Simulation summary

GGA-PBEsol gives a neutral In vacancy (next to 6 As) in In3As2Sb (P-3m1) (24-atom cell, from the pure elements) an E_form of 1.61 eV.
HSE predicts that Fe5Ni7 (C2/m) (remark: doubtful: it includes the strain energy of another functional's geometry) has an E_f of -0.10 eV per atom.